First-principles data

At the RPBE level, the Σ67 (972)[-111] symmetric tilt grain boundary in bcc Mo (remark: not checked against measurements) shows a work of separation of 3.76 J/m². According to rev-vdW-DF2, the reaction cyclo[C(O)CH2CHCHCHCHCH2CH]* + O* → cyclo[C(O)CH2CHCHCHCHCHCH]* + OH* on Cu(111) (remark: not checked against measurements) has a reaction energy (each species adsorbed separately) of -0.50 eV. At the r2SCAN level, a Zn atom (bonded to 5 O; 2.59 Å from the defect) at an O vacancy (charge +2; the missing O was bonded to 4 Zn; nearest metals Zn at 2.2 Å, Zn at 2.6 Å, Zn at 3.0 Å, Ga at 3.1 Å and Zn at 3.2 Å) in amorphous gallium zinc oxide with an atomic Ga:Zn ratio of 1:2 (remark: such values missed their lab check; a learned potential made the glass) shows a quadrupole coupling C_Q of ⁶⁷Zn of 23.2 MHz and a field-gradient asymmetry η of 0.39. At the PBE0-D3(BJ)/SMD//B3LYP-D4 with no outer waters level, the aqueous conversion of [Sn(NH3)(H2O)5]²⁺ (distorted pentagonal pyramidal, singlet) to [Sn(NH3)(H2O)4]²⁺ (square pyramidal, singlet) (liquid water as the balancing species) (remark: not checked against measurements) shows a standard Gibbs energy change at 25 °C of -6.2 kJ/mol. At the scalar-relativistic Hartree-Fock level, an isolated pair of neutral Rb atoms (lowest electronic state found, relative to the separate atoms) (remark: not checked against measurements) shows an interaction energy (3.5 Å apart) of 0.424 eV. At the a collision-limit estimate on PBE0-D3(BJ) level, the gas-phase reaction In(acnac) → In + acnac (acnac: 4-methylamino-3-penten-2-onato) (remark: not checked against measurements; spin-orbit coupling is treated only roughly) shows a log10 of an upper bound on the high-pressure rate constant in s⁻¹ (200 °C) of -20.0, a log10 of an upper bound on the high-pressure rate constant in s⁻¹ (300 °C) of -13.6 and a log10 of an upper bound on the high-pressure rate constant in s⁻¹ (400 °C) of -9.1. According to rev-vdW-DF2, the reaction CH2C(OH)CHCO* → CH2C(O)CHCO* + H* on Ru(0001) (remark: this method missed its lab check) has an activation barrier from the adsorbed reactant of 0.48 eV and an energy of the transition state relative to the gas-phase reactant of -3.06 eV. At the PBEsol level, strontium-doped Hf0.75Zr0.25O2, monoclinic P21/c polymorph, 6.25% cation-site substitution, 3.12% of O sites vacant as compensation (zero stress, one Hf23Zr7Sr2O62 special quasirandom structure (SQS)) (remark: not checked against measurements) shows a shortest edge of the pseudocubic cell of 5.113 Å, a middle edge of the pseudocubic cell of 5.222 Å and a longest edge of the pseudocubic cell of 5.292 Å.